r²SCAN+U gives KBa2Ni2F9 (space group R3m) a CBM effective mass of 9.60 m_e. DFT (r2SCAN) predicts that CaAg2Sn2 (space group I4/mmm) has an ε′(633 nm) of 1.3 and an ε″(633 nm) of 12. r²SCAN+rVV10 predicts that Cs4Y3ScSe8 (space group R-3m) has an effective mass of conduction electrons within the a–b plane of 0.57 m_e and an electron effective mass along c of 0.71 m_e. r²SCAN+U predicts that NiScGaO4 (space group Imma) has a ΘCW of -14 K.